DFT results

Crystal	Symmetry	Case	measured	Theory	Computed band gap [eV]
(110) tetragonal Cu3Ni surface	#123	d_slab = 5.3 Å	bulk Cu0.75Ni0.25 (alloy, Fm-3m): band gap = 0 eV (metallic, no gap)	DFT-r2SCAN	0.00